{"compound": "surface reaction TiCl4(ads) + H(ads) → TiCl3(ads) + HCl(ads) on Si/Ti-terminated Ti5Si3(0001)", "method": "r2SCAN+rVV10//rev-vdW-DF2", "remark": "this method puts whole depositions too far uphill; run without spin, with rev-vdW-DF2's change with spin added; the program warned about an electronic state", "ΔE_rxn (species adsorbed separately) [eV]": 1.51}
{"compound": "reaction Ir(C2H4)2(acac)* + H* → Ir(C2H4)2* + Hacac* on Ir(100)", "system": "Hacac: acetylacetone (enol), acac: acetylacetonate", "method": "RPBE//rev-vdW-DF2", "remark": "this method puts whole depositions too far uphill; a bond is so stretched that an adsorbate may be little more than its pieces", "ΔE_rxn (species adsorbed separately) [eV]": -1.18}
{"compound": "elementary step SiH3Cl* → SiH2Cl* + H* on the Cl-precovered (8.9 per nm²) Si-terminated IrSi(011) surface, axes b < a < c", "system": "1.57 nm² surface supercell", "method": "rev-vdW-DF2", "remark": "not checked against measurements; the layer rearranges into a higher form than its reference, and a lower one may exist", "ΔE_rxn (species adsorbed separately) [eV]": -1.15}
{"compound": "dissociation of adsorbed NH2 into NH* and H* on Al-terminated NiAl(100)", "method": "r2SCAN+rVV10//rev-vdW-DF2", "remark": "not checked against measurements", "ΔE_rxn (species adsorbed separately) [eV]": 0.45}
{"compound": "α-cristobalite SiO2(101) with 4.9 single silanols per nm²", "system": "etch step (*O)SnF3 + H2O(g) → *OH + SnF3(OH)(g) (H2O breaking the last Sn-O back bond; once the site has reacted with 2 HF; Sn in place of the reacting Si atom; the site also has a dative bond to *OH), 1.63 nm² cell", "method": "rev-vdW-DF2//r2SCAN+rVV10", "remark": "not checked against measurements; other bonds change too", "net energy change from isolated reactants to isolated products [eV]": 1.13, "final-state energy relative to the separated reactants (products still adsorbed) [eV]": -0.42}
{"compound": "CH3CH2I* dissociation to CH3CHI* + H* on CO/Rh(111) with 9.9 CO species/nm²", "system": "1.01 nm² surface supercell", "method": "rev-vdW-DF2", "remark": "not checked against measurements; the layer rearranges into a higher form than its reference, and a lower one may exist; an adsorbed state may be short-lived", "ΔE_rxn (species adsorbed separately) [eV]": 0.75}
{"compound": "Si32C16O48H32 model of organosilicate glass (SiCOH) in which one bridge in four is CH2", "system": "reaction Si-C + HBr → Si-Br + H-C of one molecule with one Si-C bond, at a typical Si–C linkage of 1.85 Å, target Si bonded to 2 O and 2 C, leaving C to 2 H and 2 Si, with Si–C–X angles of 109°, 109° and 110°", "method": "PBE0-D3(BJ) on r2SCAN+rVV10 geometries", "remark": "the same calculation in r2SCAN+rVV10 missed its lab check on reaction energies; the glass is a bond-switching model", "overall reaction energy from the free gas molecule and guest-free glass to the product (negative if downhill) [eV]": 0.37}
{"compound": "CaO (100) surface, no adsorbates", "system": "ligand transfer O* + CCl4 → O-CCl3* + Cl*, which hands Cl to a top Ca atom (originally bonded to 5 O), surface unit cell of 1.37 nm²", "method": "rev-vdW-DF2//r2SCAN+rVV10", "remark": "not checked against measurements", "reaction energy ΔEr from the isolated reactants to the product [eV]": -2.59}
{"compound": "reaction CO* → C* + O* on Al-terminated RuAl(100) precovered with 11.2 CO per nm²", "system": "1.07 nm² surface supercell", "method": "RPBE//rev-vdW-DF2", "remark": "not checked against measurements; an adsorbed state may be short-lived; the layer rearranges into a higher form than its reference, and a lower one may exist", "ΔE_rxn (species adsorbed separately) [eV]": 1.77}
{"compound": "dissociation of adsorbed SiBrI3 into SiBrI2* and I* on Si-terminated Mo5Si3(110)", "method": "rev-vdW-DF2", "remark": "not checked against measurements", "ΔE_rxn (species adsorbed separately) [eV]": -0.56}
{"compound": "reaction between adsorbed Al(CH3CH(CH2)CH3)3 and adsorbed NiCl2 yielding Al(CH3CH(CH2)CH3)3Cl and NiCl adsorbates on aluminum-terminated Ni2Al3(10-11)", "method": "r2SCAN+rVV10//rev-vdW-DF2", "remark": "this method puts whole depositions too far uphill", "ΔE_rxn (species adsorbed separately) [eV]": 0.06}
{"compound": "a-AlN", "system": "reaction Al-N + CH3OH → Al-OCH3 + H-N of one molecule with one Al-N bond, one site selected for a low-lying product, d(Al–N) = 1.83 Å, ∠Al–N–Al = 116° and 136° involving this bond, attacked Al with 4 N neighbors, leaving N with 3 Al", "method": "rev-vdW-DF2 on r2SCAN+rVV10 geometries", "remark": "the same calculation in r2SCAN+rVV10 missed its lab check on reaction energies; a learned potential made the glass; other bonds change too; the search is unsure in glasses with a metal; the molecule falls apart with no barrier", "overall reaction energy from the free gas molecule and guest-free glass to the product (negative if downhill) [eV]": 1.30}
{"compound": "SiHI3(ads) → SiHI2(ads) + I(ads) on CoSi2(110) with mixed Co/Si termination", "method": "optB88-vdW//rev-vdW-DF2", "remark": "not checked against measurements", "ΔE_rxn (species adsorbed separately) [eV]": -1.23}
{"compound": "α-AlF3(11-20) slab", "system": "ligand transfer F* + SiHCl(CH3)2 → Cl* + SiHF(CH3)2, which hands Cl to a top Al atom (originally bonded to 5 F), surface unit cell of 1.39 nm²", "method": "ωB97M-V//r2SCAN+rVV10", "remark": "not checked against measurements; the ligand ends on another atom", "ΔEr from the lowest-energy bound state found to the separated products [eV]": 1.42}
{"compound": "amorphous SiO_x network with stoichiometry x = 1.5 (represented by Si44O66)", "system": "reaction Si-Si + HCl → Si-Cl + H-Si of one molecule with one Si-Si bond, reaction at one typical bond 2.33 Å long, with 3 O and 1 Si around the attacked silicon and 1 O and 3 Si around the outgoing one, whose remaining bonds lie 104°, 108° and 114° from the reacting bond", "method": "r2SCAN+rVV10", "remark": "this method missed its lab check on reaction energies; the glass is a bond-switching model", "overall reaction energy from the free gas molecule and guest-free glass to the product (negative if downhill) [eV]": 0.10}
{"compound": "reaction CH3OH* → CH3* + OH* on Ru(10-15) precovered with 1.2 dmbd per nm²", "system": "1.69 nm² cell, dmbd: 2,3-dimethylbutadiene", "method": "rev-vdW-DF2", "remark": "not checked against measurements", "ΔE_rxn (species adsorbed separately) [eV]": -1.48}
{"compound": "hydrogenated amorphous silicon carbonitride (SiCN:H) with 21% H (modelled as Si46N32C26H28)", "system": "reaction Si-H + H2 → Si-H + H2 of one molecule with one Si-H bond, at one 1.46 Å bond picked as typical, with the attacked Si bonded to 1 H and 3 N, and the leaving H to 1 Si", "method": "PBE0-D3(BJ) on r2SCAN+rVV10 geometries", "remark": "the same calculation in r2SCAN+rVV10 missed its lab check on reaction energies; the glass is a bond-switching model; this glass's gap and easiest reactions may be those of defects; an exchange, so it measures only a rearrangement of the glass", "ΔEr (free gas + empty glass → reacted glass + free gaseous byproduct, < 0 if favorable) [eV]": 0.00}
{"compound": "reaction Ta((CH3)3CN)(HN(CH3)2)(N(CH3)2)2(NH)* → Ta((CH3)3CN)(N(CH3)2)2(NH)* + HN(CH3)2* on N-terminated ε-TaN(10-11)", "method": "rev-vdW-DF2", "remark": "this method puts whole depositions too far uphill", "ΔE_rxn (species adsorbed separately) [eV]": -1.70}
{"compound": "dissociation of adsorbed Si3H8 into SiH3SiH2SiH2* and H* on Si-terminated NbSi2(10-12) bearing 7.8 CH3 per nm²", "system": "1.53 nm² surface supercell", "method": "rev-vdW-DF2", "remark": "not checked against measurements; the surface itself rearranges; it may split as it lands; an adsorbed state may be short-lived; may include a further rebuilding of the surface", "ΔE_rxn (species adsorbed separately) [eV]": -0.31}
{"compound": "reaction AlCpI* → Al(Cp)* + I* on Al/Cu-terminated θ-CuAl2(101)", "method": "rev-vdW-DF2", "remark": "this method puts whole depositions too far uphill", "ΔE_rxn (species adsorbed separately) [eV]": -0.33}
{"compound": "reaction SiH3CH3* → CH3* + SiH3* on Si-terminated PtSi(011) (axes b < a < c) precovered with 4.4 PF3 per nm²", "system": "1.58 nm² surface supercell", "method": "optB88-vdW//rev-vdW-DF2", "remark": "not checked against measurements; the layer rearranges into a lower form than its reference; an adsorbed state may be short-lived; the search may have missed a lower arrangement of the layer", "ΔE_rxn (species adsorbed separately) [eV]": -1.04}
{"compound": "surface reaction MoO(CH2CHCH2)_ads → Mo(CH2CHCH2)_ads + O_ads on single-crystal Mo(111)", "method": "r2SCAN+rVV10//rev-vdW-DF2", "remark": "this method puts whole depositions too far uphill", "ΔE_rxn (species adsorbed separately) [eV]": 0.18}
{"compound": "the reaction CH3C(CH)CH3* → CH3C(C)CH3* + H* on Al-terminated D023-ZrAl3(110)", "method": "optB88-vdW//rev-vdW-DF2", "remark": "not checked against measurements", "ΔE_rxn (species adsorbed separately) [eV]": 0.25}
{"compound": "the reaction SiCl3CH3* → CH3* + SiCl3* on Sc/Si-terminated ScSi(010) (axes c < a < b)", "method": "rev-vdW-DF2", "remark": "not checked against measurements", "ΔE_rxn (species adsorbed separately) [eV]": -1.39}